## Ca8Ge (space group Fm-3m)
DFT-PBE results
magnetic moment: 0.00 μB per atom

## Na2WTcO6 (space group P21/m)
r²SCAN+rVV10 results
density: 6.33 g/cm³
energy above competing phases: 12 meV/atom
cohesive energy: 5.59 eV/atom

## LiMn₂ScSe₄ (space group P2₁/c)
r²SCAN+rVV10 results
largest altermagnetic splitting: 0.36 eV
mean altermagnetic splitting: 0.056 eV
lead of the best altermagnetic order over the best other: 4.3 meV per magnetic atom

## HgMnO₃ (space group R3̄c)
DFT-r2SCAN results
volume: 10.6 Å³ per atom